Simulation summary

With DFT-PBEsol, we obtain for a (110) slab of tetragonal GdYN2 [P4/mmm] (9.8-Å-thick slab) a work function of 2.91 eV. Calculations on a 2D sheet of monoclinic NbWS4 [Cm] (2-layer) with PBE+D3(BJ) yield a work function of 5.89 eV. Calculations on a (010) slab of orthorhombic ordered W0.5Mo0.5 [Cmmm] (4.5-Å-thick slab) with DFT-PBE yield a work function of 4.46 eV. Calculations on the (001) surface of CuAuSn [I4/mmm] (13.0 Å film) with DFT-PBEsol yield a work function of 4.49 eV. With DFT-PBEsol, we obtain for the (001) surface of ZrPtSi [Pnma] (18.8 Å film) a work function of 3.98 eV. Calculations on a (100) slab of orthorhombic PdNiGe2 [Pmn21] (3.6-Å-thick slab) with PW91 yield a work function of 4.77 eV. With DFT-PBE, we obtain for a (11-20) slab of rhombohedral MgZrN2 [R-3m] (4.8-Å-thick slab) a work function of 3.50 eV. With DFT-PBEsol, we obtain for a (11-20) slab of rhombohedral Y4AgHg2In [R-3m] (5.2-Å-thick slab) a work function of 3.49 eV.